First-principles data

Crystal  Theory  Remark  Adatom-surface atom exchange rate per path at 25 °C [s⁻¹]  Adatom-surface atom exchange rate per path at 100 °C [s⁻¹]  Adatom-surface atom exchange rate per path at 250 °C [s⁻¹]  Adatom-surface atom exchange rate per path at 400 °C [s⁻¹]
lone Ni ad-atom on Cu(100)  transition-state theory on PBEsol with r²SCAN+rVV10's prefactor  the same calculation in r2SCAN+rVV10 missed its lab check on barriers; the prefactor is assumed, and may be tenfold off  0.20  92  100000  4.8e+06